First-principles data

formula & space group & case & theory & remark & result \\
\hline
Cu$_{2}$CrSbTe$_{4}$ & R-3m & 2 + 2 superlattice & PBEsol+DMFT & - & long-time d-shell moment in the paramagnet (maximum over sites) 3.547 Bohr magnetons; largest equal-time local magnetic moment of any d shell 3.726 Bohr magnetons \\
Heusler MnCo$_{2}$Sn & - & - & PBEsol+DMFT & - & long-time d-shell moment in the paramagnet (maximum over sites) 3.515 Bohr magnetons; largest equal-time local magnetic moment of any d shell 3.670 Bohr magnetons \\
NbPt$_{3}$ & I4/mmm & - & PBEsol+DMFT & - & long-time d-shell moment in the paramagnet (maximum over sites) 0.114 Bohr magnetons; largest equal-time local magnetic moment of any d shell 1.706 Bohr magnetons; QP mass enhancement 1.062 \\
manganese monoboride (MnB) & I4$_{1}$/amd & - & PBEsol+DMFT & - & long-time d-shell moment in the paramagnet (maximum over sites) 1.099 Bohr magnetons; largest equal-time local magnetic moment of any d shell 2.149 Bohr magnetons; QP mass enhancement 2.586 \\
Ni$_{6}$SnSb & R-3m & 2 + 2 superlattice & PBEsol+DMFT & - & long-time d-shell moment in the paramagnet (maximum over sites) 0.078 Bohr magnetons; largest equal-time local magnetic moment of any d shell 0.983 Bohr magnetons; QP mass enhancement 1.467 \\
WIrCo$_{2}$ & Amm2 & - & PBEsol+DMFT & - & long-time d-shell moment in the paramagnet (maximum over sites) 0.343 Bohr magnetons; largest equal-time local magnetic moment of any d shell 1.500 Bohr magnetons; QP mass enhancement 1.498 \\
VIr$_{3}$ & Pm-3m & - & PBEsol+DMFT & - & long-time d-shell moment in the paramagnet (maximum over sites) 0.125 Bohr magnetons; largest equal-time local magnetic moment of any d shell 1.817 Bohr magnetons; QP mass enhancement 1.092 \\
HfTiBr6 & P-31m & - & PBEsol+DMFT & - & long-time d-shell moment in the paramagnet (maximum over sites) 1.558 Bohr magnetons; largest equal-time local magnetic moment of any d shell 1.902 Bohr magnetons \\
LiNbFeSn & F-43m & - & PBEsol+DMFT & - & long-time d-shell moment in the paramagnet (maximum over sites) 0.062 Bohr magnetons; largest equal-time local magnetic moment of any d shell 1.749 Bohr magnetons \\
Ti$_{2}$ON & P-62m & 1 + 1 superlattice & PBEsol+DMFT & - & long-time d-shell moment in the paramagnet (maximum over sites) 0.154 Bohr magnetons; largest equal-time local magnetic moment of any d shell 1.484 Bohr magnetons; QP mass enhancement 1.188 \\
Rh$_{3}$Ni & Pm-3m & - & PBEsol+DMFT & - & long-time d-shell moment in the paramagnet (maximum over sites) 0.291 Bohr magnetons; largest equal-time local magnetic moment of any d shell 1.302 Bohr magnetons; QP mass enhancement 1.486 \\
HfMn$_{2}$Co$_{2}$Zn & P-4m2 & 2 + 2 superlattice & PBEsol+DMFT & - & long-time d-shell moment in the paramagnet (maximum over sites) 1.218 Bohr magnetons; largest equal-time local magnetic moment of any d shell 2.303 Bohr magnetons; QP mass enhancement 2.176 \\
Cr$_{3}$Ge & P6$_{3}$/mmc & - & PBEsol+DMFT & - & long-time d-shell moment in the paramagnet (maximum over sites) 0.317 Bohr magnetons; largest equal-time local magnetic moment of any d shell 1.957 Bohr magnetons; QP mass enhancement 1.366 \\
L21 CrCo$_{2}$In & - & - & PBEsol+DMFT & - & long-time d-shell moment in the paramagnet (maximum over sites) 2.993 Bohr magnetons; largest equal-time local magnetic moment of any d shell 3.372 Bohr magnetons \\
Co2PtNi3 & Amm2 & - & PBEsol+DMFT & - & long-time d-shell moment in the paramagnet (maximum over sites) 1.298 Bohr magnetons; largest equal-time local magnetic moment of any d shell 1.775 Bohr magnetons; QP mass enhancement 2.598 \\
Mg$_{4}$NiPdAl$_{2}$ & P-6m2 & 1 + 1 superlattice & PBEsol+DMFT & - & long-time d-shell moment in the paramagnet (maximum over sites) 0.022 Bohr magnetons; largest equal-time local magnetic moment of any d shell 0.903 Bohr magnetons; QP mass enhancement 1.042 \\
CaFeRuNi3 & P6/mmm & 2 + 2 superlattice & PBEsol+DMFT & - & long-time d-shell moment in the paramagnet (maximum over sites) 2.456 Bohr magnetons; largest equal-time local magnetic moment of any d shell 2.664 Bohr magnetons \\
RuO2 & Pa-3 & - & PBEsol+DMFT & - & long-time d-shell moment in the paramagnet (maximum over sites) 0.537 Bohr magnetons; largest equal-time local magnetic moment of any d shell 1.679 Bohr magnetons; QP mass enhancement 1.685 \\
Ir$_{3}$PtCoNi & Pm & 1 + 1 superlattice & PBEsol+DMFT & - & long-time d-shell moment in the paramagnet (maximum over sites) 1.400 Bohr magnetons; largest equal-time local magnetic moment of any d shell 1.820 Bohr magnetons; QP mass enhancement 2.093 \\
CoPt2NiAl4 & Pmmm & - & PBEsol+DMFT & - & long-time d-shell moment in the paramagnet (maximum over sites) 0.403 Bohr magnetons; largest equal-time local magnetic moment of any d shell 1.353 Bohr magnetons; QP mass enhancement 1.397 \\
Co$_{2}$V$_{2}$Se$_{3}$S$_{3}$ & Pm & 1 + 1 superlattice & PBEsol+DMFT & - & long-time d-shell moment in the paramagnet (maximum over sites) 0.660 Bohr magnetons; largest equal-time local magnetic moment of any d shell 1.955 Bohr magnetons; QP mass enhancement 1.538 \\
MoWB$_{4}$ & R3m & 1 + 1 superlattice & PBEsol+DMFT & - & long-time d-shell moment in the paramagnet (maximum over sites) 0.072 Bohr magnetons; largest equal-time local magnetic moment of any d shell 1.723 Bohr magnetons; QP mass enhancement 1.044 \\
Hf$_{2}$CoSb & P2$_{1}$/m & - & PBEsol+DMFT & - & long-time d-shell moment in the paramagnet (maximum over sites) 0.124 Bohr magnetons; largest equal-time local magnetic moment of any d shell 1.442 Bohr magnetons; QP mass enhancement 1.119 \\
tetrataenite (NiFe) & - & - & PBEsol+DMFT & - & long-time d-shell moment in the paramagnet (maximum over sites) 2.080 Bohr magnetons; largest equal-time local magnetic moment of any d shell 2.501 Bohr magnetons \\
CaMnO$_{2}$ & P4/mmm & 1 + 1 superlattice & PBEsol+DMFT & not the ground state & long-time d-shell moment in the paramagnet (maximum over sites) 4.868 Bohr magnetons; largest equal-time local magnetic moment of any d shell 4.881 Bohr magnetons \\
Nb$_{3}$Tl & Pm-3n & - & PBEsol+DMFT & - & long-time d-shell moment in the paramagnet (maximum over sites) 0.197 Bohr magnetons; largest equal-time local magnetic moment of any d shell 1.754 Bohr magnetons; QP mass enhancement 1.153 \\
NbAlCo$_{4}$ & Pmma & 2 + 2 superlattice & PBEsol+DMFT & - & long-time d-shell moment in the paramagnet (maximum over sites) 0.469 Bohr magnetons; largest equal-time local magnetic moment of any d shell 1.748 Bohr magnetons; QP mass enhancement 1.614 \\
Fe$_{6}$AlCd & P-4m2 & 2 + 2 superlattice & PBEsol+DMFT & - & long-time d-shell moment in the paramagnet (maximum over sites) 1.923 Bohr magnetons; largest equal-time local magnetic moment of any d shell 2.377 Bohr magnetons \\
La$_{2}$FeIrPd$_{2}$Sb$_{4}$ & P4mm & 1 + 1 superlattice & PBEsol+DMFT & - & long-time d-shell moment in the paramagnet (maximum over sites) 0.578 Bohr magnetons; largest equal-time local magnetic moment of any d shell 1.772 Bohr magnetons; QP mass enhancement 1.270 \\
MnCo$_{3}$Al$_{4}$ & P4/mmm & - & PBEsol+DMFT & - & long-time d-shell moment in the paramagnet (maximum over sites) 2.002 Bohr magnetons; largest equal-time local magnetic moment of any d shell 2.599 Bohr magnetons \\
V$_{6}$GaIr & Pm-3 & 1 + 1 superlattice & PBEsol+DMFT & - & long-time d-shell moment in the paramagnet (maximum over sites) 0.208 Bohr magnetons; largest equal-time local magnetic moment of any d shell 1.871 Bohr magnetons; QP mass enhancement 1.258 \\
Ir$_{3}$PtNi$_{2}$ & P3m1 & - & PBEsol+DMFT & - & long-time d-shell moment in the paramagnet (maximum over sites) 0.414 Bohr magnetons; largest equal-time local magnetic moment of any d shell 1.065 Bohr magnetons; QP mass enhancement 1.486 \\